DFT results

formula & symmetry & functional & result \\
\hline
ZrAgAu$_{4}$ & F$\bar{4}$3m & EAM (force field) & isotropic shear modulus μ (Hill approximation) 29.57 GPa; VRH Young's modulus 82.69 GPa; C$_{11}$ 163.5 GPa; C$_{12}$ 121.5 GPa; C$_{44}$ 37.23 GPa; VRH Poisson's ratio 0.398 \\
In2GaAsSb2 & I-4m2 & DFT (LDA) & isotropic shear modulus μ (Hill approximation) 27.31 GPa; VRH Young's modulus 69.94 GPa; C$_{11}$ 93.97 GPa; C$_{12}$ 24.41 GPa; C$_{13}$ 40.61 GPa; C$_{33}$ 78.90 GPa \\
BaSiS$_{3}$ & C2/m & SevenNet-0+D3(BJ) (machine-learned potential) & isotropic shear modulus μ (Hill approximation) 11.16 GPa; VRH Young's modulus 29.78 GPa; VRH Poisson's ratio 0.334; polycrystalline P-wave velocity 3.581 km s⁻¹; aggregate shear-wave velocity V$_{S}$ 1.788 km s⁻¹; Debye temperature (elastic) 204.6 K \\
BeZn$_{4}$SeTe$_{4}$ & R3m & PET-OMAD-S+D3(BJ) (machine-learned potential) & isotropic shear modulus μ (Hill approximation) 25.79 GPa; VRH Young's modulus 67.40 GPa; C$_{11}$ 97.21 GPa; C$_{12}$ 39.53 GPa; C$_{13}$ 35.22 GPa; C$_{33}$ 108.6 GPa \\
K$_{2}$TeO$_{4}$ & I$\bar{4}$2m & DFT (LDA) & isotropic shear modulus μ (Hill approximation) 3.01 GPa; VRH Young's modulus 8.62 GPa; C$_{11}$ 34.52 GPa; C$_{12}$ 23.17 GPa; C$_{13}$ 18.44 GPa \\
Sc$_{6}$Tl$_{2}$InS$_{3}$ & C2/m & MACE-MPA-0 (machine-learned potential) & isotropic shear modulus μ (Hill approximation) 40.16 GPa; VRH Young's modulus 101.5 GPa; VRH Poisson's ratio 0.264; polycrystalline P-wave velocity 4.645 km s⁻¹; aggregate shear-wave velocity V$_{S}$ 2.631 km s⁻¹; Debye temperature (elastic) 314.6 K \\
Mg$_{2}$Hg$_{2}$S$_{3}$Te & Cmmm & PET-OMat-S (machine-learned potential) & isotropic shear modulus μ (Hill approximation) 25.25 GPa; VRH Young's modulus 66.59 GPa; VRH Poisson's ratio 0.318; polycrystalline P-wave velocity 3.871 km s⁻¹; aggregate shear-wave velocity V$_{S}$ 1.999 km s⁻¹; Debye temperature (elastic) 237.3 K \\
In$_{2}$STe$_{2}$ & Imm2 & DFT-PBEsol & isotropic shear modulus μ (Hill approximation) 12.94 GPa; VRH Young's modulus 32.36 GPa; VRH Poisson's ratio 0.251; polycrystalline P-wave velocity 2.695 km s⁻¹; aggregate shear-wave velocity V$_{S}$ 1.554 km s⁻¹ \\